Computed values

Within r²SCAN-L, a zirconium dopant on a tantalum site in Ta3Ru in Pm-3n (1 in 24) (remark: doubtful: it includes the strain energy of another functional's geometry) is found to have a substitution energy of 0.4 eV.

Within hybrid DFT (HSE06), a neutral Mo-on-Ga antisite in MoGaO4 in I41md (36-atom cell) is found to have a net spin moment of the cell of 9 μB and a largest spin moment on one atom of 1.325 μB.

Within r²SCAN+SOC, Sc5GeSe2S3 in C2/m is found to have a volume of 21 Å³/atom.

Within DFT (PBEsol), a (11-20) slab of Pb3CdTe4 in R-3m (6.7 Å film) is found to have an electron affinity of 4.3 eV.

A neutral palladium vacancy (12-fold site) in Pd7BiAs2 in Fmmm (30-atom cell) was studied in DFT (r2SCAN), where its density of states within about 0.4 eV of the Fermi level equals 0.488 states/eV per atom.

Within WC, NaSr2O6I in Fm-3m is found to have a longitudinal speed of sound in a polycrystal of 5.807 km/s, a transverse speed of sound in a polycrystal of 3.417 km/s and an elastic Debye temperature of 473.2 K.

Within r²SCAN+rVV10, neutral antisite boron on the arsenic sublattice (site 1 of 2) in B3N2As in P3m1 (48-atom cell) is found to have a density of states within about 0.4 eV of the Fermi level of 0.064 states/eV per atom.

The (100) surface of CaZrV2O8 in I-4m2 (10.5 Å film) was studied in DFT (PBEsol), where its electron affinity equals 4.9 eV.